Computed values

## Ca in Im-3m, r2SCAN structure
HSE results
remark: the lattice has imaginary phonons at 295 K in one or more functionals
v_F (Fermi-surface average): 7.16 ×10⁵ m/s

## bixbyite In₂O₃ in Ia3̄, No. 206, Si_In center, charge +1, S6 symmetry, local vibrational mode: the 2nd highest of 3 found about its light atoms, in a phonon gap
r²SCAN results
remark: further local modes may be missing; may lie within the host's longitudinal optical band
mode kinetic energy fraction on O at 1.86 Å from the defect Si atom (2nd highest value among 6 such neighbors): 0.04
fraction of the mode's kinetic energy on an O atom 1.86 Å from the defect's Si (3rd largest fraction among 6 such atoms): 0.04
fraction of the mode's kinetic energy on one O atom 1.86 Å from the defect Si (4th largest among 6 such O atoms): 0.04
fraction of the mode's kinetic energy on one O atom 1.86 Å from the defect Si (5th largest among 6 such O atoms): 0.03
fraction of the mode's kinetic energy on one O atom 1.86 Å from the defect Si (6th largest among 6 such O atoms): 0.02

## a 5-atom Au cluster on bare TiC(100), lowest flat-lying form
r²SCAN+rVV10 results
d_min(Au-Au) in the cluster: 2.72 angstrom
min. distance to a surface carbon atom: 2.18 angstrom
net Bader charge of the cluster: -0.74 e
Hirshfeld-partitioned net spin moment on the supported cluster: 0.0 μB
cluster–support adhesion energy, E_adh (gas-phase cluster fixed in the adsorbed geometry as reference, positive for binding): 6.93 eV

## Si(NHSiH₃)F₂-NHSiH₃ + HF reaction in water (Si–N bond breaking, silicon nitride cluster model), with 3 extra explicit water molecules and 1 M etchant, via an associative route other than the lowest route identified
PBE0-D3(BJ)/SMD//B3LYP-D4 results
remark: this method missed its lab check; ωB97M-V's Si-N barriers are far below those from measured etch rates
Gibbs free energy barrier at 25 °C (largest rise from the reactants or any preceding minimum): 42.9 kJ/mol

## gas-phase dissociative ionization e⁻ + MoOCl(OiPr) → MoO(OiPr)⁺ + Cl + 2 e⁻
PBE0-D3(BJ)//ωB97X-D3(BJ) results
remark: not checked against measurements
minimum energy thermochemically required for the reaction at 0 K: 11.84 eV

## wurtzite-type ZnO with magnesium substituted on 50% of the cation sites, film orientation (0001), biaxial strain -3%, one Zn₂₄Mg₂₄O₄₈ SQS, switching path: uniform, via layered hexagonal
r²SCAN+rVV10 results
remark: not checked against measurements
ferroelectric switching barrier: 372.8 meV per formula unit
total energy change on polarization reversal with the dopant configuration frozen: -0.1 meV per formula unit

## perovskite cell of 8 SrTiO₃ units with 1 of its titanium atoms replaced by zirconium, stress-free, space group R3, pseudocubic axes a ≤ b ≤ c
r²SCAN+rVV10 results
remark: not checked against measurements
length of lattice vector a: 3.929 angstrom
lattice constant b: 3.929 angstrom
lattice parameter c: 3.929 angstrom
cell volume divided by the number of formula units: 60.64 Å3
⟨B–X–B⟩ angle (B = octahedral cation, X = bridging anion): 167.8 deg
maximum deviation of the cell angles from 90°: 0.1 deg

## Mo in Im3̄m, No. 229, H-N interstitial pair, 108-atom host supercell
r²SCAN results
distance between the hydrogen and nitrogen atoms in the most energetically favorable arrangement found: 3.89 angstrom

## fluorine transfer to the surface (SiF₃CH₃* → SiF₂CH₃* + F*) on tetragonal MoSi₂(112) with Si termination and an initial F adatom density of 14.5 nm⁻², supercell area of 1.24 nm²
optB88-vdW//rev-vdW-DF2 results
remark: the same calculation in rev-vdW-DF2 missed its lab check on clean surfaces' barriers; the surface itself rearranges; the layer rearranges into a higher form than its reference, and a lower one may exist; an adsorbed state may be short-lived; the layer has a lower arrangement that the search missed; counts from the reactant's rearranged layer; the top may be too high, as its layer is in a higher form than the reactant's; may include a further rebuilding of the surface
reverse activation energy relative to the separately adsorbed products: 1.29 eV

## isolated Ru adatom on clean β-Si₃N₄(0001)
transition-state theory on r²SCAN+rVV10 results
remark: this method missed its lab check on barriers; a lower route may have been missed; assumes that the spin changes freely along the path; the surface is metastable, as it has a lower form
rate constant k_hop(25 °C) per path, easiest direction: 1.2e-27 s⁻¹
rate constant k_hop(100 °C) per path, easiest direction: 1e-19 s⁻¹
rate constant k_hop(250 °C) per path, easiest direction: 1.2e-10 s⁻¹
rate constant k_hop(400 °C) per path, easiest direction: 1.2e-05 s⁻¹

## aqueous cleavage of the Si-Sb bond of SiH2(OH)-SbH2 (a cluster model of antimony-doped silicon) by HF, associative attack at 1 molar etchant, with 3 more water molecules included explicitly
LC-ωPBE-D3(BJ)/SMD//B3LYP-D4 results
remark: this method missed its lab check; in ωB97M-V/SMD it lies below a neighboring minimum, so is no barrier from that side
G(TS2) − G(separated reactants) for the Si–Sb bond-breaking step at 25 °C: 55.1 kJ/mol
free energy of the H-transfer transition state TS3 relative to the isolated reactants at 25 °C: 39.1 kJ/mol

## the aqueous equilibrium [Co(H2O)6]²⁺ + Cl⁻ ⇌ [CoCl(H2O)5]⁺ + H2O
r²SCAN-D4/SMD//B3LYP-D4 with 12 explicit outer waters results
remark: the same calculation in ωB97M-V/SMD missed its lab check; the method's mean absolute error on like measurements is 1.9 log units
log₁₀ K_bind (25 °C): 1.3

## amorphous InGaZnO₄, O atom (bonded to 1 In, 1 Ga and 2 Zn; 2.56 Å from the defect) at an O vacancy holding one H (charge -1; as H on metal; the missing O was bonded to 3 In and 1 Ga; nearest metals Ga at 2.0 Å, Ga at 2.2 Å, In at 2.3 Å, In at 2.3 Å and In at 2.9 Å)
HSE06 on r²SCAN geometries results
remark: such values missed their lab check; a learned potential made the glass; metals trap two of the electrons, and in HSE06 such forms are almost never as stable as charge +1; includes a lasting rearrangement of the glass
¹⁷O quadrupole coupling constant (C_Q): 3.14 MHz

## gas-phase reaction Lu(NEtMe)3 → LuH(NEtMe)2 + MeN=CHMe
ωB97M-V//PBE0-D3(BJ) results
remark: not checked against measurements
ΔH(298 K) of reaction: 173.1 kJ/mol
Gibbs free energy of reaction at 298 K and 1 bar: 114 kJ/mol
Gibbs free energy of reaction at 500 K and 1 bar: 71 kJ/mol
Gibbs free energy of reaction at 700 K and 1 bar: 28 kJ/mol

## Al-substituted NiSi₂(111) (Si-terminated, one Si → Al, site depth 1.4 Å)
BEEF-vdW on rescaled rev-vdW-DF2 geometries results
remark: the same calculation in rev-vdW-DF2 missed its lab check on pure metals
E_f(Al_Si) with respect to solid Al and Si: -0.50 eV
segregation energy E_seg with respect to the same type of site at a depth of 4.6 Å (negative if this site is favoured): 0.28 eV

## gas-phase reaction SnCl4(PH3) → SnCl4 + PH3
PBE0-D3(BJ) results
remark: not checked against measurements
ΔH_diss(298 K) of the bond: 16.2 kJ/mol
molar reaction entropy Δ_rS_m at 298 K and 1 bar: 128 J/(mol K)